Simulation summary

Q: What does r2SCAN meta-GGA give for Ga4P2AsSb (Amm2) (uniaxial strain ∥ [100]: +3%)?
A: The energy relative to the unstrained cell is 7.345 meV/atom and the uniaxial stress, positive in tension is 3.373 GPa.

Q: What does r2SCAN+D3(BJ)-ATM give for Cu3Sn (P63/mmc) (+3% uniaxial strain along [1-100]) (remark: doubtful: the k-mesh, or the interpolation on it, may be too coarse)?
A: The energy relative to the unstrained cell is 2.620 meV/atom.

Q: What does rigid-ion Morse (force field) give for SnSiO4 (P2) (+1.6% biaxial strain parallel to (100), zero out-of-plane strain)?
A: The energy relative to the unstrained cell is 1.861 meV/atom and the mean in-plane stress, positive in tension is 1.231 GPa.

Q: What does PET-OMAD-S (machine-learned potential) give for Li3Ag3Sn2 (Pmm2) (+2% equibiaxial strain in (001))?
A: The energy relative to the unstrained cell is 5.064 meV/atom and the mean in-plane stress, positive in tension is 2.080 GPa.

Task: estimate the vdW-DF2 result for hexagonal LaBr3 (P63/m) (+2.4% biaxial strain in the (0001) plane, other dimensions held).
Answer: energy relative to the unstrained cell 6.426 meV/atom and mean in-plane stress, positive in tension 1.164 GPa

Q: What does MACE-MPA-0 (machine-learned potential) give for Mn3Co3Ga2 (R-3m) (+2.4% biaxial strain parallel to (0001), zero out-of-plane strain)?
A: The energy relative to the unstrained cell is 14.53 meV/atom and the mean in-plane stress, positive in tension is 7.386 GPa.

Q: What does EAM (force field) give for L10 AuAg (P4/mmm) (+3% uniaxial deformation along [100], cell otherwise fixed)?
A: The energy relative to the unstrained cell is 8.572 meV/atom and the uniaxial stress, positive in tension is 5.066 GPa.

Q: What does GGA-PBE give for HfZrGeSiO8 (I-4) (+2.25% uniaxial deformation along [100], cell otherwise fixed) (remark: doubtful)?
A: The energy relative to the unstrained cell is 5.901 meV/atom.

Q: What does GGA-PBE give for Al2SnO5 (P-1) (-0.8% equibiaxial strain in (001))?
A: The energy relative to the unstrained cell is 1.056 meV/atom and the mean in-plane stress, positive in tension is -1.769 GPa.

Task: estimate the PET-OMat-S (machine-learned potential) result for scandium oxide (Sc2O3) (C2/m) (uniaxial strain ∥ [001]: -2.4%).
Answer: energy relative to the unstrained cell 4.437 meV/atom and uniaxial stress, positive in tension -4.798 GPa

Q: What does rigid-ion Morse (force field) give for MgZn4O5 (R-3m) (-1.5% biaxial strain parallel to (0001), zero out-of-plane strain)?
A: The energy relative to the unstrained cell is 6.054 meV/atom and the mean in-plane stress, positive in tension is -7.359 GPa.

Q: What does GGA-PBE give for Zn4SbB3O10 (Cm) (uniaxial strain ∥ [100]: +1%)?
A: The energy relative to the unstrained cell is 0.441 meV/atom and the uniaxial stress, positive in tension is 1.334 GPa.

Task: estimate the DFT-LDA result for Ge5SiN8 (R-3m) (-3.6% uniaxial deformation along [1-100], cell otherwise fixed).
Answer: energy relative to the unstrained cell 22.38 meV/atom and uniaxial stress, positive in tension -21.96 GPa

Task: estimate the GGA-PBE result for zinc-blende GaN (F-43m) (+3% biaxial strain in the (001) plane).
Answer: energy relative to the unstrained cell 15.18 meV/atom and mean in-plane stress, positive in tension 6.721 GPa

Q: What does SevenNet-l3i5 (machine-learned potential) give for chromium niobate (CrNbO4) (I-4m2) (+1% biaxial strain parallel to (110), zero out-of-plane strain)?
A: The energy relative to the unstrained cell is 2.372 meV/atom and the mean in-plane stress, positive in tension is 2.980 GPa.

Q: What does PET-OMAD-S (machine-learned potential) give for MgZnO2 (R3m) (-1.5% biaxial strain in the (10-10) plane)?
A: The energy relative to the unstrained cell is 3.110 meV/atom and the mean in-plane stress, positive in tension is -2.755 GPa.

Task: estimate the GGA-PBEsol result for SiGe (Imm2) (-2.25% biaxial strain parallel to (100), zero out-of-plane strain).
Answer: energy relative to the unstrained cell 14.72 meV/atom and mean in-plane stress, positive in tension -5.055 GPa

Task: estimate the AM05 result for ZrTiO4 (I-4m2) (+1.5% biaxial strain in the (001) plane).
Answer: energy relative to the unstrained cell 4.657 meV/atom and mean in-plane stress, positive in tension 3.809 GPa

Task: estimate the GGA-PBEsol result for B1 sodium iodide (+2.4% equibiaxial strain in (001)).
Answer: energy relative to the unstrained cell 3.391 meV/atom and mean in-plane stress, positive in tension 0.837 GPa

Task: estimate the PET-OMat-S+D3(BJ) (machine-learned potential) result for LiAgSe (P2_1) (+1% equibiaxial strain in (001)) (remark: doubtful).
Answer: energy relative to the unstrained cell 0.939 meV/atom and mean in-plane stress, positive in tension 0.721 GPa

Task: estimate the MACE-MPA-0 (machine-learned potential) result for Ir2CoNi5Si8 (Pm) (uniaxial strain ∥ [010]: +2%).
Answer: energy relative to the unstrained cell 0.917 meV/atom and uniaxial stress, positive in tension 1.172 GPa

Q: What does PET-MAD-S 1.6 (machine-learned potential) give for Ge5Si3 (Cm) (+3% equibiaxial strain in (001))?
A: The energy relative to the unstrained cell is 17.55 meV/atom and the mean in-plane stress, positive in tension is 4.104 GPa.

Task: estimate the PET-MAD-S 1.6 (machine-learned potential) result for ZrPdSi2 (Pmn2_1) (+2% uniaxial deformation along [001], cell otherwise fixed).
Answer: energy relative to the unstrained cell 4.557 meV/atom and uniaxial stress, positive in tension 4.571 GPa

Task: estimate the r2SCAN meta-GGA result for hexagonal tungsten disilicide (-4.5% equibiaxial strain in (0001)).
Answer: energy relative to the unstrained cell 92.06 meV/atom and mean in-plane stress, positive in tension -27.25 GPa